Calculated properties

Formula & Space group & Case & Functional & Remark & Result \\
\hline
bare Mo(110) & - & reaction Ru(C6H6)(chd) → C12H13Ru* + H* (by C-H scission; Ru(C6H6)(chd) = (benzene)(1,3-cyclohexadiene)ruthenium), 1.12 nm² cell & optB88-vdW//r²SCAN+rVV10 & r2SCAN+rVV10 missed its lab check on barriers; crowded by its periodic images; the adsorbed molecule has a nearly broken bond & transition-state energy relative to the adsorbed state 1.67 eV \\
chlorine on oxygen's site in a stack of monoclinic HfO2(001) sandwiched between TaC(001) electrodes & - & interface 1, 2.3 Å from the electrode's outermost plane, site bonded to 2 Hf and 1 Ta, 7.5×10¹³ /cm² & r²SCAN & one site in one model; not checked against measurements & E_f at the electrode's E_F (Cl2 and O2 molecule references) 3.50 eV \\
structural model 3 of SiO2 on (001)-oriented Si & - & O atom (bonded to 2 Si at 1.63 to 1.64 Å with an angle of 131°; 3.5 Å from the defect's centre; 1.7 Å into the Si from the interface) at a Si dangling bond (backed by three Si, a model of the Pb1 centre) (charge -1; 0.7 Å into the Si from the interface) in a stack & HSE06 ΔSCF & atoms' shifts narrowly missed their lab check; one small model of the interface & O 1s core-level shift relative to the same atom in the defect-free structure -0.71 eV \\
gaseous Mo(PH3)⁺ & - & cation of: (phosphine)molybdenum & ωB97M-V//ωB97X-D3(BJ) & - & ground-state multiplicity 6 \\
free-standing Hf0.5Zr0.5O2 slab (parent phase: monoclinic P21/c, orientation: (010), cation layers: 6) & - & Hf and Zr ordered on alternate planes, 1 peroxide-forming O added to each side of the 27 Å² slab cell & HSE06 on r²SCAN+rVV10 geometries & not checked against measurements; the k-mesh can miss a band edge & depth of the bulk conduction band minimum below the mean vacuum level of the two faces 3.54 eV \\
wurtzite Al0.67Sc0.33N co-doped with Zn (4.17% of cation sites) and Ti (4.17% of cation sites) & - & stress-free, Al28Sc16Ti2Zn2N48 SQS supercell, one configuration, monodomain & r²SCAN+rVV10 & - & piezoelectric tensor component e33 at fixed internal coordinates -0.56 C/m²; e33, ionic part 3.25 C/m²; unrelaxed-ion elastic constant C33 355 GPa \\
Nb & Im-3m & - & PBEsol + non-self-consistent spin-orbit coupling on rescaled r²SCAN geometries & not checked against measurements & area-normalised bulk conductance in the ballistic limit ([10-1] direction, 300 K) 1.91 ×10¹⁵ S/m² \\
AlZr3 & Pm-3m, No. 221 & Al_Zr center & r²SCAN & - & ΔV_rel, 216-site supercell -6.4 Å³; separation between the defect atom and its nearest Zr neighbour 3.03 Å; Bader net charge of the aluminum atom forming the defect -0.66 e \\
gas-phase reaction Ti(OEt)4 + H2S → Ti(OEt)3(SH) + EtOH & - & - & transition-state theory on PBE0-D3(BJ) & not checked against measurements; the saddle lies below the separated products; the barrier from the reactants' complex may be much higher & log10 of the pseudo-first-order rate coefficient (s⁻¹) at 200 °C under 100 Pa of the co-reactant -0.7; log10 of the pseudo-first-order rate coefficient (s⁻¹) at 300 °C under 100 Pa of the co-reactant -0.2; log10 of the pseudo-first-order rate coefficient (s⁻¹) at 400 °C under 100 Pa of the co-reactant 0.1 \\
gas-phase dissociative electron attachment e⁻ + ZrCpH → ZrH⁻ + Cp & - & - & B2GP-PLYP-D3(BJ)//ωB97X-D3(BJ) & not checked against measurements; spin-contaminated & minimum energy thermochemically required for the reaction at 0 K 4.26 eV \\
Ru(0001) slab with an ordered (2×2) overlayer of O adatoms in threefold hcp positions (¼ monolayer) & - & C atom (bonded to 2 H and 2 C; one of 2 alike) of intact adsorbed (benzene)(1,3-cyclohexadiene)ruthenium, areal coverage of 0.99 per square nanometer & r²SCAN ΔSCF on r²SCAN+rVV10 geometries & not checked against measurements; the hole is probably overscreened in this small cell & core-level C 1s binding-energy shift (relative to C bonded to 2 H and 2 C in gaseous Ru(C6H6)(chd), after adding the adsorbate-free surface's work function) -0.23 eV; final-state (screening) part of the C 1s shift (relative to C bonded to 2 H and 2 C in gaseous Ru(C6H6)(chd), after adding the adsorbate-free surface's work function) -1.48 eV \\
gas-phase dissociation FeCpMe(CO) → FeCp(CO) + CH3 & - & - & B2GP-PLYP-D3(BJ)//ωB97X-D3(BJ) & not checked against measurements; spin-contaminated & 0 K bond dissociation energy 2.21 eV \\
the aqueous equilibrium [Co(C3H4N2)(H2O)5]²⁺ + C3H4N2 ⇌ [Co(C3H4N2)2(H2O)4]²⁺ + H2O & - & ligand, in any protonation state: imidazole & ωB97M-V/C-PCM//B3LYP-D4 with no outer waters & the same calculation in ωB97M-V/SMD missed its lab check & log K for binding at 25 °C 5.7 \\
α-Al2O3 & R-3c & N on O's site, charge +2, spin 1/2, about C1 symmetry, nucleus: Al with 5 O at 1.75 to 2.08 Å and 1 N at 2.06 Å, 2.06 Å from the atom with the most spin & DD-PBE0 on HSE06 geometries & - & ²⁷Al quadrupolar coupling constant 5.66 MHz; integrated spin magnetization in the atom's Voronoi volume 0.007 electrons \\
non-crystalline SiC hydrogenated to 42 at.% H (cell formula Si40C44H60) & - & reaction Si-H + NH3 → Si-NH2 + H2 of one molecule with one Si-H bond, lowest identified by screening such bonds & r²SCAN on r²SCAN+rVV10 geometries & barely checked against measurements; the glass is a bond-switching model; probably about 0.2 eV too low, to judge by coupled cluster on molecules & transition-state energy relative to the gas-phase molecule and pristine glass 1.30 eV \\
amorphous Si3N4 surface with 4.3 NH2 nm⁻² and 4.3 NH nm⁻² & - & reaction N-H* + MoCl5 → N-MoCl4* + HCl at a full inhibitor layer of acetylacetone (enol) (bound by Hacac + NH2* → C5H7O2* + NH3; 3.4 per nm²), less one molecule per cell,, surface cell area 1.16 nm², p = 10 Pa & transition-state theory on optB88-vdW//r²SCAN+rVV10 & not checked against measurements; from a constrained structure, not a true saddle; its edge-sharing tetrahedra may be unusually reactive; one patch of a glass that a learned potential made; the slab has a lower form; the true top may be higher; with estimated vibrations & log10 of net reaction events per site per second at 250 °C, disregarding competing reactions -3.8; log10 of net reaction events per site per second at 400 °C, disregarding competing reactions -3.2; log10 of net reaction events per site per second at 550 °C, disregarding competing reactions -3.0 \\
MoO2I2···SiCl3 pre-reaction complex for gas-phase abstraction leading to MoO2I + SiCl3I & - & multiplicity: doublet & ωB97X-D3(BJ) & - & d(Mo–I) for the bond broken by the reaction 2.64 Å; Mayer bond order of the Mo–I bond broken in the reaction 0.95; distance between the Si and I atoms that become bonded in the reaction 2.99 Å; MBO of the Si–I bond that forms in the reaction 0.30 \\
a-SiO2, surface OH number density = 4.1 per nm² & - & etch step (*O)3Si(OH) + HF(g) + HF(g) → (*O)3SiF + HF(g) + H2O(g) (HF replacing OH, with a second HF as the proton's relay), at one SiO₄ unit with initial-state Si–O distances of 1.60, 1.63, 1.64 and 1.64 Å, lateral cell area 1.45 nm² & ωB97M-V//r²SCAN+rVV10 with a CCSD(T) cluster correction & r2SCAN+rVV10 missed its lab check on barriers; one patch of a glass that a learned potential made; one site of one small amorphous model; the surface is metastable, as it has a lower form & intrinsic barrier from the adsorbed state 0.93 eV; energy of the TS referenced to the separated reactants -0.18 eV; reverse barrier from the adsorbed products 1.25 eV; effective activation energy E_a,eff (largest uphill climb from any state to a later one, desorption included) 1.15 eV \\
AlN, layered hexagonal, buckling suppressed by constraint, cation-site dopants Li (4.17%) and Ti (8.33%) & - & zero pressure, one Al42Ti4Li2N48 SQS & r²SCAN+rVV10 & - & ECN of N 4.7; mean bond length of nitrogen atoms 1.953 Å \\
gaseous SnHBr & - & name: bromohydridotin & binary-encounter-Bethe (BEB) theory on Hartree-Fock orbitals with an ωB97M-V threshold & not checked against measurements & total ionisation cross section σ_ion for 70 eV electrons 8.91 Å²; total ionisation cross section σ_ion for 100 eV electrons 8.09 Å²; total ionisation cross section σ_ion for 200 eV electrons 5.82 Å²; total ionisation cross section σ_ion for 500 eV electrons 3.16 Å²; total ionisation cross section σ_ion for 1000 eV electrons 1.86 Å² \\
iridium (Ir) & - & Au_Ir center & PBEsol & this method missed its lab check & formation energy relative to the unstrained crystal at -1.5% hydrostatic volume strain 97 meV; formation energy relative to the unstrained crystal at +1.5% hydrostatic volume strain -98 meV; change in defect formation energy at -2% biaxial strain in the (111) plane 170 meV; change in defect formation energy at +2% biaxial strain in the (111) plane -217 meV; formation energy relative to the unstrained crystal at -1% strain under [100] uniaxial stress 25 meV; formation energy relative to the unstrained crystal at +1% strain under [100] uniaxial stress -31 meV \\
indium phosphide (InP) & - & Al_In center, charge state 0, 1×10²⁰ defects per cm³ & HSE06 (partly with r²SCAN force constants) + T-matrix and Boltzmann transport & the same calculation in r2SCAN missed its lab check & mean phonon-defect scattering rate at 0.5 THz (mass perturbation only) 0.026 ns⁻¹; mean phonon-defect scattering rate at 1 THz (mass perturbation only) 0.45 ns⁻¹; mean phonon-defect scattering rate at 1.5 THz (mass perturbation only) 2.8 ns⁻¹; mean phonon-defect scattering rate at 2 THz (mass perturbation only) 13 ns⁻¹; mean phonon-defect scattering rate at 3 THz (mass perturbation only) 72 ns⁻¹ \\
CH3NCH2 adsorbed on Ru/Si-terminated CsCl-type RuSi(110) & - & - & r²SCAN+rVV10//rev-vdW-DF2 & the same calculation in rev-vdW-DF2 missed its lab check & chemisorption or physisorption energy (negative if bound) -1.37 eV; E_form (ref. CH4(g), NH3(g), H2(g)) 2.12 eV \\
gas-phase reaction Sn(nBu)Cl3 → SnHCl3 + C4H8 & - & C4H8: 1-butene & ωB97M-V//PBE0-D3(BJ) & not checked against measurements & enthalpy change of the reaction at 298 K 127.9 kJ mol⁻¹; ΔG (298 K, 1 bar) 79 kJ mol⁻¹; ΔG (500 K, 1 bar) 43 kJ mol⁻¹; ΔG (700 K, 1 bar) 7 kJ mol⁻¹ \\